Formula & Symmetry & Method & Cell volume per atom [Å³ per atom] \\
\hline
Li$_{2}$Ti$_{2}$O$_{5}$ (lithium dititanate) & Ccc2, #37 & PBE & 14.2 \\
LiTlF4 & P21212 & PBE & 13.7 \\
Ir$_{2}$HfGe & P6$_{3}$/mmc, #194 & PBE & 16.9 \\
YZn3N3 & P63/mmc & HSE06 & 12.3 \\